Simulation summary

crystal, system, method, remark, average length of the bonds undergoing the stretching vibration [Å]
fully dehydroxylated α-quartz SiO2(0001) (siloxane-terminated), "band of the antisymmetric N-C stretch of CH3 bonded to N (mixed with the rock of CH3 bonded to N; one mode per cell) at the reacting site after the step SiMe3(NMe2) → SiMe3* + NMe2*, in-plane cell area of 1.4 nm²", rev-vdW-DF2, the product may have lower forms, 1.460